| Crystal | Case | Theory | Remark | Result |
|---|---|---|---|---|
| third transition state in the aqueous cleavage of the Si-C bond of SiF3-CH3 (a cluster model of a low-k organosilicate) by F⁻ | 1 further explicit water, etchant at 1 mol/L, associative path; at this point: Si-C breaks and H transfer | B3LYP-D4/C-PCM | - | Si(central)–C(leaving) bond length 2.150 Å; imaginary frequency magnitude 1479 cm^-1 |
| gaseous Si(CH2Ph)(NMe2)3 | - | PBE0-D3(BJ) | - | Si-L bond length (L bound through C) 1.892 Å; Si-L bond length (L bound through N) 1.719 Å; intrinsic atomic orbital charge on the central Si 1.42 e; q(Si) of the central atom from Bader analysis 3.08 e |
| gaseous SiEt(NMe2)3⁺ | doublet, cation of: tris(dimethylamino)(ethyl)silane | ωB97X-D3(BJ) | - | centre-to-ligand Si–C distance 1.847 Å; shortest distance from the central silicon atom to a ligand nitrogen atom 1.686 Å; longest center-to-ligand Si–N distance 1.772 Å; smallest C–Si–N valence angle 111 degrees; θ_max(C–Si–N) 117 degrees; smallest angle subtended at silicon by two bonded nitrogen atoms 95 degrees |
| first transition state in the aqueous cleavage of the Si-C bond of Si(OH)3-CH2NH2 (a cluster model of a low-k film, as made or after a plasma) by F⁻ | 3 further explicit waters, etchant at 1 mol/L, associative path; at this point: Si-F forms | B3LYP-D4/C-PCM | - | Si(central)–C(leaving) bond length 1.937 Å; imaginary frequency magnitude 185 cm^-1; incipient Si–F bond length 2.110 Å; angle between the forming bond and the leaving-group bond 168 degrees |
| product complex of the gas-phase ligand exchange Si(CH3)3(N(CH3)2) + Zn(C2H5)2 → Si(CH2CH3)(CH3)2(N(CH3)2) + Zn(C2H5)(CH3) | singlet | ωB97X-D3(BJ) | - | Si-C bond length (bond that breaks during the reaction) 4.37 Å; Si-C Mayer bond order (bond broken by the reaction) 0.00; Zn-C bond length (bond that breaks during the reaction) 3.16 Å; Zn-C Mayer bond order (bond broken by the reaction) 0.04; d(Si–C) for the bond formed by the reaction 1.87 Å; Mayer bond index of the Si-C bond that the reaction creates 1.10 |
| gaseous SiMe2(NHtBu) | name: (tert-butylamido)dimethylsilicon | ωB97X-D3(BJ) | - | centre-to-ligand Si–C distance 1.882 Å; Si-N internuclear distance 1.735 Å; bond angle ∠(C–Si–C) 109 degrees; smallest C–Si–N valence angle 105 degrees; θ_max(C–Si–N) 113 degrees |
| first transition state in the aqueous cleavage of the Si-C bond of SiF3-CH3 (a cluster model of a low-k organosilicate) by water (helped by ethylenediamine) | 3 further explicit waters, etchant at 1 mol/L, associative path; at this point: Si-O forms and H transfer | B3LYP-D4/C-PCM | - | Si(central)–C(leaving) bond length 1.819 Å; imaginary frequency magnitude 48 cm^-1; incipient Si–O bond length 2.943 Å; angle between the forming bond and the leaving-group bond 80 degrees |
| the transition state of the gas-phase ligand exchange Ir(CH2CHCH2)(CO)3 + SiH2Cl2 → IrCl(CO)3 + SiH2ClCH2CHCH2 | singlet path | ωB97X-D3(BJ) | - | d(Si–C) of the forming bond 1.92 Å; Mayer bond order of the incipient Si···C bond 0.97 |
| gas-phase reaction RuO4 + Si(CH3)(OSiH3)3 → RuO3(OSi(OSiH3)3)(CH3) | second reactant: a molecular model of a methyl; surface modeled: a low-k organosilicate | ωB97X-D3(BJ) | a species has a lower, rearranged form | d(Si–C) of the broken bond in the product 3.50 Å; Si-C Mayer BO (cleaved bond, product) 0.00; new Ru–C bond length in the product 2.12 Å; Ru-C Mayer BO (bond formed, product) 0.89; new Si–O bond length in the product 1.63 Å; Si-O Mayer BO (bond formed, product) 1.13 |
| aqueous Si(OH)3-CH2CH2SiH3 | before any attack on the bond shown by the dash | B3LYP-D4/C-PCM | - | Si(central)–C(leaving) bond length 1.851 Å |
| gaseous SiMe(OH)2⁺ | singlet, cation of: dihydroxo(methyl)silicon | ωB97X-D3(BJ) | - | Si-C internuclear distance 1.809 Å; centre-to-ligand Si–O distance 1.575 Å; smallest C–Si–O valence angle 118 degrees; θ_max(C–Si–O) 119 degrees; bond angle ∠(O–Si–O) 123 degrees |
| intermediate in the aqueous cleavage of the Si-C bond of Si(OH)3-CH2SiH3 (a cluster model of SiC or SiCO) by HF2⁻ | 6 further explicit waters, etchant at 1 mol/L, associative path; at this point: adduct | B3LYP-D4/C-PCM | - | Si(central)–C(leaving) bond length 1.879 Å; interatomic distance between Si and F in the new bond 1.780 Å; angle subtended at the central atom by the added group and the leaving group 91 degrees |
| gaseous SiMe(SiH3)⁻ | doublet, anion of: methyl(silyl)silicon | ωB97X-D3(BJ) | - | centre-to-ligand Si–C distance 1.966 Å; Si–Si distance 2.345 Å; C-Si-Si angle (at the central atom) 94 degrees |
| gaseous SiMeBr | name: bromo(methyl)silicon | ωB97X-D3(BJ) | - | Si-C internuclear distance 1.885 Å; Si-Br internuclear distance 2.253 Å; θ(Br–Si–C) 98 degrees |
| second transition state in the aqueous oxidation of the Si-C bond of SiF3-CH3 (a cluster model of a low-k organosilicate) by HO2⁻ | 3 further explicit waters, etchant at 1 mol/L, multistep oxidation; at this point: Si-O forms, C-O forms, Si-C breaks, O-O breaks and H transfer | B3LYP-D4/C-PCM | - | Si(central)–C(leaving) bond length 2.111 Å; imaginary frequency magnitude 547 cm^-1 |
| gaseous SiMeBr3⁺ | doublet, cation of: tribromo(methyl)silane | ωB97X-D3(BJ) | - | Si-C internuclear distance 1.824 Å; shortest distance from the central silicon atom to a ligand bromine atom 2.134 Å; longest center-to-ligand Si–Br distance 2.258 Å; smallest angle subtended at silicon by two bonded bromine atoms 79 degrees; largest bromine–silicon–bromine bond angle 112 degrees; smallest Br–Si–C valence angle 114 degrees |
| transition state of the gas-phase ligand exchange Rh(CH2CHCH2)3 + SiH3N(CH3)2 → Rh(CH2CHCH2)2(N(CH3)2) + SiH3CH2CHCH2 | singlet path, step 2 of 2 | ωB97X-D3(BJ) | - | d(Si–C) for the bond formed by the reaction 1.89 Å; Mayer bond index of the Si-C bond that the reaction creates 1.00 |
| second transition state in the aqueous cleavage of the Si-C bond of SiF3-CH(SiH3)2 (a cluster model of SiC or SiCO) by OH⁻ | 3 further explicit waters, etchant at 1 mol/L, associative path; at this point: Si-C breaks | B3LYP-D4/C-PCM | - | Si(central)–C(leaving) bond length 3.015 Å; imaginary frequency magnitude 163 cm^-1 |
| second transition state in the aqueous cleavage of the Si-C bond of Si(OSiH3)2(OH)-CH3 (a cluster model of a low-k organosilicate) by F⁻ | 3 further explicit waters, etchant at 1 mol/L, associative path; at this point: Si-C breaks and H transfer | B3LYP-D4/C-PCM | - | Si(central)–C(leaving) bond length 2.531 Å; imaginary frequency magnitude 1043 cm^-1 |
| gaseous SiEt(NMe2)2 | name: bis(dimethylamido)(ethyl)silicon | ωB97X-D3(BJ) | - | centre-to-ligand Si–C distance 1.896 Å; centre-to-ligand Si–N distance 1.732 Å; smallest C–Si–N valence angle 108 degrees; θ_max(C–Si–N) 113 degrees; bond angle ∠(N–Si–N) 106 degrees |
| gaseous Si(vinyl)2⁻ | doublet, anion of: divinylsilicon | ωB97X-D3(BJ) | - | centre-to-ligand Si–C distance 1.889 Å; bond angle ∠(C–Si–C) 98 degrees |
| the first transition state in the aqueous oxidation of the Si-C bond of Si(OH)3-CH3 (a cluster model of a low-k organosilicate) by H2SO5 | 3 further explicit waters, etchant at 1 mol/L, its parts already together, multistep oxidation; at this point: Si-O forms and 2 H transfers | B3LYP-D4/C-PCM | - | Si(central)–C(leaving) bond length 1.852 Å; imaginary frequency magnitude 392 cm^-1; incipient Si–O bond length 2.067 Å; angle between the forming bond and the leaving-group bond 86 degrees |
| gaseous SiMeI2 | name: diiodo(methyl)silicon | ωB97X-D3(BJ) | - | Si-C internuclear distance 1.871 Å; centre-to-ligand Si–I distance 2.422 Å; θ(C–Si–I) 109 degrees; bond angle ∠(I–Si–I) 110 degrees |
| second transition state in the aqueous cleavage of the Si-C bond of Si(OH)3-CH3 (a cluster model of a low-k organosilicate) by water (helped by ethylenediamine) | 3 further explicit waters, etchant at 1 mol/L, associative path; at this point: Si-C breaks and H transfer | B3LYP-D4/C-PCM | - | Si(central)–C(leaving) bond length 2.783 Å; imaginary frequency magnitude 297 cm^-1 |
| the product complex of the gas-phase silylation Al(CH3CH(CH3)O)(CH3)2 + Si2H6 → Al(CH3CH(CH3)O)(SiH3)(CH3) + SiH3CH3 | singlet | ωB97X-D3(BJ) | - | d(Si–C) for the bond formed by the reaction 1.86 Å; Mayer bond index of the Si-C bond that the reaction creates 1.14 |
| transition state of the gas-phase protolysis Si(CH3)3(N(CH3)2) + N2H4 → Si(CH3)2(N(CH3)2)(NHNH2) + CH4 | singlet path | ωB97X-D3(BJ) | - | bond-breaking Si···C distance 2.45 Å; Mayer bond order of the breaking Si–C bond 0.53; bond-breaking H···N distance 1.14 Å; Mayer bond order of the breaking H–N bond 0.60; d(Si–N) of the forming bond 1.88 Å; Mayer bond order of the incipient Si···N bond 0.81 |
| SiH₂I₂ + Zn(C₂H₅)₂ → SiHI₂CH₂CH₃ + ZnH(C₂H₅) (gas-phase ligand exchange) | - | ωB97X-D3(BJ) | - | d(Si–C) of the new bond in the first product 1.86 Å; Mayer bond order of the new Si-C bond in the first product 1.11; Hirshfeld charge of Si in the first product 0.27 e; interatomic distance R(Zn-H) of the newly created bond in the second product 1.54 Å; Mayer bond order between the newly bonded Zn and H atoms in the second product 0.94; Hirshfeld charge on Zn in the second product 0.41 e |
| the first transition state in the aqueous cleavage of the Si-C bond of Si(OH)3-CH3 (a cluster model of a low-k organosilicate) by F⁻ | 3 further explicit waters, etchant at 1 mol/L, associative path; at this point: Si-F forms | B3LYP-D4/C-PCM | - | Si(central)–C(leaving) bond length 1.861 Å; imaginary frequency magnitude 153 cm^-1; incipient Si–F bond length 2.182 Å; angle between the forming bond and the leaving-group bond 84 degrees |
| intermediate in the aqueous cleavage of the Si-C bond of Si(OH)3-CH2Cl (a cluster model of a low-k film, as made or after a plasma) by HF2⁻ | 3 further explicit waters, etchant at 1 mol/L, associative path; at this point: adduct | B3LYP-D4/C-PCM | - | Si(central)–C(leaving) bond length 1.906 Å; interatomic distance between Si and F in the new bond 1.734 Å; angle subtended at the central atom by the added group and the leaving group 87 degrees |
| intermediate in the aqueous cleavage of the Si-C bond of SiF3-CH3 (a cluster model of a low-k organosilicate) by OH⁻ with N(CH3)4⁺ | 3 further explicit waters, etchant at 1 mol/L, its parts already together, associative path; at this point: adduct | B3LYP-D4/C-PCM | - | Si(central)–C(leaving) bond length 1.867 Å; interatomic distance between Si and O in the new bond 1.686 Å; angle subtended at the central atom by the added group and the leaving group 124 degrees |
| gaseous Si(nPr)F2 | name: difluoro(propyl)silicon | ωB97X-D3(BJ) | - | centre-to-ligand Si–C distance 1.874 Å; centre-to-ligand Si–F distance 1.607 Å; θ(C–Si–F) 108 degrees; bond angle ∠(F–Si–F) 106 degrees |
| the first transition state in the aqueous cleavage of the Si-C bond of SiF3-CH3 (a cluster model of a low-k organosilicate) by HF | 1 further explicit water, etchant at 1 mol/L, associative path; at this point: Si-F forms and H transfer | B3LYP-D4/C-PCM | - | Si(central)–C(leaving) bond length 1.842 Å; imaginary frequency magnitude 217 cm^-1; incipient Si–F bond length 2.044 Å; angle between the forming bond and the leaving-group bond 85 degrees |